r²SCAN run on amorphous InGaZnO₄ with a low mass density of 5.53 g cm⁻³, In atom (bonded to 5 O at 2.04 to 2.21 Å), no defects, quench #7 (remark: such values missed their lab check, which had only other elements; a learned potential made the glass) finished: QCC C_Q for In-115 = 261 MHz, asymmetry parameter η of the electric field gradient tensor = 0.61